{"formula": "AlEt3 adsorbed on a free monolayer of MoS2, with one top S in 16 missing", "case": "coverage 0.72 per nm², intact", "xc": "r2SCAN+rVV10", "shortest bond length between an Al atom of the adsorbate and an S atom of the surface [angstrom]": 2.70, "largest Δd(Al-C) on adsorption [angstrom]": 0.025}
{"formula": "AlMe2Cl adsorbed on GaAs(100)-(2×2), ending in As-S pairs", "case": "coverage 0.78 per nm², intact", "xc": "r2SCAN+rVV10", "shortest bond length between an Al atom of the adsorbate and an S atom of the surface [angstrom]": 2.46, "largest Δd(Al-Cl) on adsorption [angstrom]": 0.099, "largest Δd(Al-C) on adsorption [angstrom]": 0.021}